First-principles data

melt-quenched amorphous Co₀.₆₈Nb₀.₁₈Sc₀.₁₄ was studied in r2SCAN (remark: a learned potential made the glass), where its harmonic heat capacity (100 K) equals 0.236 J/(g K), its harmonic heat capacity (150 K) equals 0.306 J/(g K), its harmonic heat capacity (200 K) equals 0.341 J/(g K), its harmonic heat capacity (250 K) equals 0.359 J/(g K), its harmonic heat capacity (300 K) equals 0.369 J/(g K) and its harmonic heat capacity (400 K) equals 0.380 J/(g K).

melt-quenched amorphous Ni₀.₅Mo₀.₁₇B₀.₃₃ was studied in r2SCAN (remark: a learned potential made the glass; this method failed its lab check), where its total thermal conductivity (600 K) equals 10.0 W/(m K).

glassy Ge₀.₁₅Te₀.₅Se₀.₃₅ was studied in r2SCAN+rVV10 (remark: a learned potential made the glass), where its mean Born charge (Ge) equals 2.52 e, its mean Born charge (Se) equals -1.32 e and its mean Born charge (Te) equals 0.17 e.

Within r2SCAN, amorphous Co74Zr19Mo7 (remark: a learned potential made the glass; this method failed its lab check) is found to have a vibrational thermal conductivity at 300 K of 0.78 W/(m K).